Computed values

SnSi11 (P3m1) / PBEsol / volume: 21.1 Å³ per atom
InGaSe2 (P4/mmm), +4.5% biaxial strain in the (001) plane / PBEsol / lowest optical-branch frequency at the BZ center (negative for an imaginary mode): -34.68 cm^-1
LiAgCl2 (P4/mmm) / rSCAN / theoretical E_g: 1.90 eV
Cd2HgF6 (P-3m1) / r2SCAN / theoretical min. direct gap: 2.492 eV